DFT results

[PBE+U linear response, Monte Carlo] RuCrSr2O6 (R-3, no. 148), transition: Curie: T_C from linear-response J_ij = 484 K